Calculated properties

Formula; Case; Method; Remark; Net Ni growth per cycle (100 °C) [atoms/nm²]; Net Ni growth per cycle (200 °C) [atoms/nm²]; Net Ni growth per cycle (300 °C) [atoms/nm²]
Ni on Ni(111) by thermal ALD, Ni(Me-amd)2/(CH3)2NNH2; doses: 10 Pa for 2 s then 100 Pa for 10 s, with 5 s purges, Me-amd: N,N'-dimethylacetamidinate; a mean-field microkinetic model on rev-vdW-DF2 (worse than guessing on published processes); "this model missed its lab check; the model has no sink for the precursor's carbon, so any that stays limits growth; no growth of Ni, with solid C favoured; that may be false, as this functional puts deposition too far uphill"; 0.00; 0.00; 0.077